Task: estimate the r²SCAN result for Ta4GaC2P (space group P-6m2).
Answer: calculated band gap 0.00 eV

Q: What does AM05 give for O6 S1 Sr1 Zr1 (space group P312, No. 149)?
A: The calculated band gap is 2.38 eV.

Task: estimate the SOGGA result for Ga1 Hf1 Zn1 Zr1 (space group F222, No. 22).
Answer: calculated band gap 0.00 eV

Q: What does GGA-PBEsol give for ordered Sn0.2Si0.8C (space group I-4, No. 82)?
A: The calculated band gap is 1.54 eV.